Computed values

crystal  case  theory  remark  result
α-cristobalite SiO2(101) with a single-silanol density of 4.9 nm⁻²  band of the scissor of CH2 bonded to two C (mixed with the bend of CH bonded to two C and Ru; 2 modes per cell) at the reacting site after the step Ru(chd)(CO)3 → Ru(chd)(CO)2* + CO (chd = 1,3-cyclohexadiene), 1.6 nm² per periodic cell  r2SCAN+rVV10  the product may have lower forms  share of the assigned vibration in the band 68 %
monoclinic gallium oxide  magnesium–zinc defect pair (Mg_Ga–Zn_Ga), charge 0, spin 1, on the Ga site with 4 O at a mean 1.84 Å and the Ga site with 6 O at a mean 2.00 Å, about C1 symmetry, nucleus: O with 1 Ga at 1.89 Å, 1 Zn at 1.98 Å and 1 Mg at 2.07 Å, with the most spin  r2SCAN on HSE06 geometries  the ground state is unsure  ¹⁷O NQCC -9.89 MHz; Voronoi spin population of the atom 0.701 electrons
amorphous TiO2  reaction Ti-O + CH3OH → Ti-OCH3 + H-O of one molecule with one Ti-O bond, at one 1.95 Å bond picked as typical, with the attacked Ti bonded to 6 O, and the leaving O to 3 Ti at angles of 107° and 135° to the bond, at the transition state  r2SCAN+rVV10  a learned potential made the glass; other bonds change too; the attacked bond doesn't fully break; a higher saddle may lie on the way  partial charge of the attacked titanium from Bader analysis 2.26 e; leaving O Bader charge -1.27 e; partial charge (Bader) on the molecule's O -1.23 e; Bader charge of the transferred hydrogen 0.63 e
BP (F-43m) with 6.25% of the P atoms replaced by S (2.7×10²¹ cm⁻³)  periodic dopants in the neutral charge state, lattice vectors of the r2SCAN-relaxed undoped host, spin-orbit effects omitted  HSE06 on r2SCAN geometries  this method missed its lab check  calculated shift in bandgap energy from the undoped to the doped crystal (host-like band edges) -0.033 eV